According to harmonic transition-state theory on optB88-vdW//rev-vdW-DF2, the reaction CpH* → (Cp)* + H* on Si-terminated ZrSi2(021) (axes c < a < b) (remark: the same calculation in rev-vdW-DF2 missed its lab check on barriers) has a lg(k$_{fwd}$/s⁻¹) at 200 °C of 4.3, a lg(k$_{fwd}$/s⁻¹) at 300 °C of 6.0, a lg(k$_{fwd}$/s⁻¹) at 400 °C of 7.2, a log10 of the reverse rate constant in s⁻¹ at 300 °C, per site at unit coverages of 3.7 and a log10 of the reactive sticking coefficient at 300 °C of -0.2.

According to r²SCAN+rVV10, the band of the Ge-Cl stretch of Cl bonded to Ge (one mode per cell) at the reacting site before the step GeH4(g) + Cl* → GeH3* + HCl(g) (at a surface Ge atom next to Si) on Si(001)(2×1)-Cl (slab model with a cell area of 2.4 nm²) has an average interatomic distance in the bonds that stretch of 2.167 Å and a longitudinal Cartesian force constant between the bonded atoms of 12.6 eV/Å².